Calculated properties

Compound, Space group, System, Functional, Remark, ¹⁷O quadrupole coupling constant [MHz]
monoclinic HfO2, P21/c, "Ta on Hf's site, charge 0, spin 1/2, about C1 symmetry, nucleus: O with 1 Ta at 2.15 Å and 3 Hf at 2.15 to 2.24 Å, 2.15 Å from the atom with the most spin", DD-PBE0 on HSE06 geometries, "the sign means little, as η is near 1", 1.13